Calculated properties

* tetragonal BiP2SnSr2 (P4mm): MACE-MPA-0 (machine-learned potential) B_0 36 GPa
* Ge4SnSiN8 (Pm): PET-OMAD-S (machine-learned potential) B_0 142 GPa
* monoclinic AsS2SeTl3 (Cm): MACE-MPA-0 (machine-learned potential) B_0 11 GPa
* ZrW2TiC4 (C2/m): PET-OMAD-S (machine-learned potential) B_0 284 GPa
* tetragonal AuCoZr4 (I422): EAM (force field) B_0 118 GPa
* Al2Ga2MgZnO8 (Imm2): MACE-MPA-0 (machine-learned potential) B_0 175 GPa
* Na2SbPN4 (I-4): LDA B_0 96 GPa
* HfZr2TiSi4 (Pm): PET-OMAD-S (machine-learned potential) B_0 141 GPa
* monoclinic CdHg3Mg2S6 (Cm): PBEsol B_0 59 GPa
* cubic CN3Nb4 (Pm-3m): MACE-MPA-0 (machine-learned potential) B_0 319 GPa
* orthorhombic N5Ti2Zr3 (Immm): PET-OMat-S (machine-learned potential) B_0 245 GPa
* Sn2GeSeTe2 (P3m1): PET-MAD-S 1.6 (machine-learned potential) B_0 27 GPa
* orthorhombic Hf2O8SiSn (Pmmm): r2SCAN B_0 240 GPa
* Al8As3PSb4 (I-4m2): PBEsol B_0 63 GPa
* tetragonal In2SeTe (P4/mmm): SevenNet-0 (machine-learned potential) B_0 43 GPa
* orthorhombic O8TiVW2 (Cmmm): PBE (remark: doubtful) B_0 245 GPa
* triclinic Al3B2InN6 (P1): PET-OMat-S (machine-learned potential) B_0 170 GPa
* monoclinic GePd4Si3 (Pm): MACE-MPA-0 (machine-learned potential) B_0 134 GPa
* BiNbO4 (I41/amd): PBEsol B_0 122 GPa
* monoclinic Cu4Ni (C2/m): EAM (force field) B_0 147 GPa
* tetragonal CaCd3Si (P4/nmm): PET-MAD-S 1.6 (machine-learned potential) B_0 53 GPa
* rhombohedral InP2Tl (R3m): SevenNet-l3i5 (machine-learned potential) B_0 45 GPa
* tetragonal GeSi3W2 (P4mm): PBE B_0 206 GPa
* orthorhombic O4TaW (Cmmm): LDA B_0 308 GPa
* triclinic Fe4NiPd3Pt4 (P1): EAM (force field) B_0 211 GPa
* triclinic MoO8V2W (P1): MACE-MPA-0 (machine-learned potential) B_0 185 GPa
* PtPdTe4 (P21/c): PET-MAD-S 1.6+D3(BJ) (machine-learned potential) B_0 77 GPa
* YAlIn2N4 (Cmmm): PET-OMat-S (machine-learned potential) B_0 171 GPa
* monoclinic CdHgMgSe4Zn (Pm): MACE-MPA-0 (machine-learned potential) B_0 44 GPa
* tetragonal AgAuHgSiTe4 (I-4): LDA B_0 58 GPa
* orthorhombic CN2Ta2V (Amm2): MACE-MPA-0 (machine-learned potential) B_0 267 GPa
* monoclinic AlMgPt2 (P2_1): PET-OMat-S (machine-learned potential) B_0 144 GPa